Simulation summary

## Ti₂MnCoRh₂Ga₂ (P4̄m2, No. 115)
r2SCAN results
reflectance at 450 nm: 51 %
reflectance at 550 nm: 50 %
reflectance at 633 nm: 48 %
reflectance at 650 nm: 48 %

## NiRh2Sn4 (R-3m)
r2SCAN results
reflectance at 450 nm: 52 %
reflectance at 550 nm: 51 %
reflectance at 633 nm: 50 %
reflectance at 650 nm: 50 %

## Y8PTe4Se3 (R-3m)
r2SCAN+rVV10 results
reflectance at 450 nm: 19 %
reflectance at 550 nm: 30 %
reflectance at 633 nm: 44 %
reflectance at 650 nm: 47 %

## LaIr₁₂B₆ (R3̄m, No. 166)
r2SCAN results
reflectance at 450 nm: 56 %
reflectance at 550 nm: 56 %
reflectance at 633 nm: 58 %
reflectance at 650 nm: 59 %